DFT results

PBEsol run on tetragonal In2La3 [No. 139] finished: near-Fermi-level density of states (DOS, window half-width ≈ 0.2 eV) = 1.240 states/eV per atom, C11 = 39.36 GPa, C12 = 51.73 GPa, C13 = 36.34 GPa, C33 = 37.51 GPa, C44 = 17.05 GPa
r2SCAN+D3(BJ) run on trigonal TeP2O6F2 [No. 147] finished: harmonic average of the effective mass of holes over crystal directions = 3.147 mₑ
PBEsol run on LiAg3TiS4 [P-43m] finished: average ε∞ = 6.071, directionally averaged long-wavelength refractive index = 2.464, birefringence Δn (ne − no) = 0.000
PBEsol run on orthorhombic AlGa3P2As2 [No. 25] (remark: without LO-TO splitting) finished: highest phonon wavenumber at q = 0 (without LO–TO splitting) = 419 cm⁻¹
optB88-vdW run on tetragonal ordered Mg0.75Cd0.125Zn0.125 [No. 139] (remark: doubtful: it includes the strain energy of another functional's geometry) finished: enthalpy of formation = 0.0 eV atom⁻¹
r2SCAN run on chalcopyrite zinc silicon phosphide finished: volume = 19 Å3/atom
PET-MAD-S 1.6 (machine-learned potential) run on InGa2Sb3 [Pmm2] finished: shear modulus (VRH average) = 25.53 GPa, isotropic Young's modulus in the Voigt–Reuss–Hill (VRH) scheme = 64.45 GPa, VRH Poisson's ratio = 0.262, HV (empirical estimate) = 3.855 GPa, polycrystalline longitudinal sound velocity = 3.778 km/s, S-wave velocity of the polycrystalline material = 2.145 km/s
PBEsol run on tetragonal Mg4RbSb3 [No. 123], at 8 GPa (remark: without LO-TO splitting) finished: highest phonon wavenumber at q = 0 (without LO–TO splitting) = 310 cm⁻¹
PBEsol run on monoclinic Bi2In4Sr [No. 12] finished: calculated band-gap energy = 0.0 eV
HSE06 run on orthorhombic AlIn3P2As2 [No. 38], +1% uniaxial strain along [001] (remark: without LO-TO splitting) finished: highest phonon wavenumber at q = 0 (without LO–TO splitting) = 365 cm⁻¹
PET-OMat-S (machine-learned potential) run on hexagonal perovskite Ta4Ba5O15, -0.8% uniaxial strain along [1-100] finished: strain-induced change in total energy = 0.516 meV/atom, uniaxial tensile stress (negative in compression) = -1.421 GPa
WC run on cubic GaZnCa2 [No. 225] finished: volume = 24 Å3/atom
r2SCAN run on cubic ordered Sn0.75Ge0.25Te [No. 221] (remark: doubtful: the cell and its end members may not have kept one structure) finished: ΔH_mix relative to SnTe (Fm-3m) and GeTe (Fm-3m) = 18.56 meV/atom
MACE-MPA-0 (machine-learned potential) run on TiAlO3 [R-3], on the lattice of TiRuO3 (remark: doubtful: it relaxed to a cell whose proportions differ from the given one's by over 8%; without LO-TO splitting) finished: highest phonon wavenumber at q = 0 (without LO–TO splitting) = 591 cm⁻¹
PBEsol+D3(BJ) run on tetragonal ZnAgCuGeS4 [No. 82], +2.25% shear strain between [110] and [001] finished: calculated band-gap energy = 0.4 eV
TASK run on tetragonal Mo2PbBaO8 [No. 82] finished: average electron effective mass = 1.63 mₑ
r2SCAN+rVV10 run on monoclinic NiC2N2SeS [No. 8], +3% uniaxial strain along [010] finished: lowest q = 0 optical phonon frequency ν_opt (minus sign if imaginary) = 111.7 cm⁻¹
SevenNet-0+D3(BJ) (machine-learned potential) run on monoclinic BiSb3STe5 [No. 6], -1.2% uniaxial strain along [001] finished: volume = 31 Å3/atom
WC run on Ba2TeCl2 [P-3m1] (remark: doubtful) finished: harmonic average of the effective mass of holes over crystal directions = 1.602 mₑ
PET-OMAD-S (machine-learned potential) run on CaMgSbH [P4/nmm] finished: compression modulus = 39 GPa
r2SCAN run on rhombohedral GeSb2Se2Te2 [No. 166], +1% biaxial strain in the (10-10) plane finished: volume = 28 Å3/atom
r2SCAN run on monoclinic ordered SnS0.2Te0.8 [No. 12] finished: volume = 31 Å3/atom
r2SCAN run on monoclinic ThAg2Rb2S4 [No. 12], on the lattice of K2Ag2ThS4 finished: calculated band-gap energy = 1.9 eV
PET-OMAD-S (machine-learned potential) run on Nb2MoSi6 [C222] finished: volume = 14 Å3/atom